Simulation summary

VNbO<sub>4</sub> (Cmmm), +1% (010) biaxial strain
functional: GGA-PBEsol
a-axis lattice constant: 6.637 Å
b: 6.634 Å
lattice constant c: 2.980 Å
theoretical density: 5.261 g/cc
average nearest-neighbor distance ⟨d<sub>NN</sub>⟩: 1.982 Å
shortest V–neighbor distance in the first coordination shell: 1.974 Å

TlInGeCl₃I₃ (R3m, No. 160), -1% equibiaxial strain in (0001)
functional: rev-vdW-DF2
a-axis lattice constant: 7.519 Å
lattice constant c: 17.57 Å
theoretical density: 5.090 g/cc
average nearest-neighbor distance ⟨d<sub>NN</sub>⟩: 2.719 Å
shortest Ge–neighbor distance in the first coordination shell: 2.334 Å
first-shell Ge bond distance (max.): 2.334 Å

ordered Bi<sub>2</sub>S<sub>0.5</sub>Se<sub>0.5</sub>Te<sub>2</sub> (C2/m), at a pressure of 6 GPa
functional: PBE+D3(BJ)
a-axis lattice constant: 19.02 Å
b: 4.139 Å
lattice constant c: 7.165 Å
theoretical density: 8.652 g/cc
average nearest-neighbor distance ⟨d<sub>NN</sub>⟩: 2.955 Å
shortest S–neighbor distance in the first coordination shell: 2.924 Å

ZnGeN2 (P-6m2)
functional: PBE+D3(BJ)
a-axis lattice constant: 3.254 Å
lattice constant c: 5.653 Å
theoretical density: 5.319 g/cc
average nearest-neighbor distance ⟨d<sub>NN</sub>⟩: 1.879 Å

Ba<sub>2</sub>ZrPbO<sub>6</sub> (Fm-3m)
functional: GGA-PBEsol
a-axis lattice constant: 8.449 Å
theoretical density: 7.369 g/cc
average nearest-neighbor distance ⟨d<sub>NN</sub>⟩: 2.262 Å
shortest Ba–neighbor distance in the first coordination shell: 2.987 Å
first-shell Ba bond distance (max.): 2.987 Å

ZrTiWSi<sub>6</sub> (P2)
functional: r²SCAN
a-axis lattice constant: 4.777 Å
b: 6.585 Å
lattice constant c: 4.779 Å
theoretical density: 6.229 g/cc
average nearest-neighbor distance ⟨d<sub>NN</sub>⟩: 2.552 Å
β angle of the conventional unit cell: 119.4 deg

HgBr (I4/mmm)
functional: r²SCAN+D3(BJ)
a-axis lattice constant: 4.641 Å
lattice constant c: 11.29 Å
theoretical density: 7.661 g/cc
average nearest-neighbor distance ⟨d<sub>NN</sub>⟩: 2.589 Å
measured: a = 4.65, c = 11.12 Å (calomel type (D3_1)), density 7.51 g/cm³

K<sub>2</sub>FeSn<sub>2</sub>O<sub>6</sub> (C222<sub>1</sub>)
functional: PBE+U
a-axis lattice constant: 6.956 Å
b: 10.93 Å
lattice constant c: 11.40 Å